Calculated properties

Compound; Space group; Case; Method; Remark; Result
melilite-type Sr2ZnGe2O7; -; 300 K; DFT-r2SCAN; -; "median free path (heat carriers) 14 nm; median speed (heat carriers) 2.6 km/s; median lifetime (heat carriers) 3.5 ps"
Sc2In4O9; P-3c1, No. 165; holes; HSE06+SOC; -; "Seebeck coefficient at 900 K (doping 1e+18 per cm³) 831 μV/K; Seebeck coefficient at 900 K (doping 1e+19 per cm³) 632 μV/K; Seebeck coefficient at 900 K (doping 1e+20 per cm³) 434 μV/K; Seebeck coefficient at 900 K (doping 1e+21 per cm³) 242 μV/K"
Pb4Zr3TiO12; Cm, No. 8; -; DFT-r2SCAN; -; "elastic constant (C44) 60.4 GPa; elastic constant (C55) 68.5 GPa; elastic constant (C66) 36.1 GPa; elastic constant (C15) 8.1 GPa; elastic constant (C25) 10.7 GPa; elastic constant (C35) 21.4 GPa"
Pt2S3; R-3m, No. 166; 300 K; r2SCAN+rVV10; -; "frequency below which heat is carried in 100 nm grains (50%) 90 cm-1; frequency below which heat is carried in 100 nm grains (90%) 150 cm-1"
Pd5AgP; P4/mmm, No. 123; -; DFT-r2SCAN; -; phonon energy below which half of the resistivity at 77 K lies 12 meV
Cu2BeSiTe4; I-42m, No. 121; -; r2SCAN+rVV10; -; "rms displacement at 298 K (Te, c) 0.092 Å; rms displacement at 298 K (Te, perpendicular to c) 0.096 Å"
Ti2O2F3; Cc; -; r2SCAN+U and HSE06; -; "elastic constant (C44) 107 GPa; elastic constant (C55) 35.4 GPa; elastic constant (C66) 36.7 GPa; elastic constant (C15) 6.0 GPa; elastic constant (C25) -16.6 GPa; elastic constant (C35) -23.0 GPa"
RuAsP; Pmn2_1, No. 31; -; r2SCAN+SOC; The undoped crystal's own electrons and holes change the coefficient by 10 μV/K or more up to 10¹⁸ per cm³ at 600 K and up to 10¹⁹ at 900 K, and the second set's often at heavier doping and lower temperature too. Those values hang on the gap, and on giving electrons and holes the same relaxation time. r2SCAN usually makes a gap too narrow. HSE06 gives these bands a gap of 0.98 eV; "undoped Seebeck coefficient with scattering by density of states (300 K) 573 μV/K; undoped Seebeck coefficient with scattering by density of states (600 K) 101 μV/K; undoped Seebeck coefficient with scattering by density of states (900 K) -75 μV/K"